First-principles data

Zn_6 on clean AlN(10-10), most stable of the structures adsorbed flat
functional: r²SCAN+rVV10
min. d(Zn–Zn), intracluster: 2.37 Å
shortest adsorbate–N(surface) distance: 2.01 Å
cluster charge by Bader (QTAIM) partitioning: 0.15 e
Σm_Hirshfeld over the cluster atoms (spin only): 0.0 μ_B
cluster–support adhesion energy, E$_{adh}$ (gas-phase cluster fixed in the adsorbed geometry as reference, positive for binding): 6.85 eV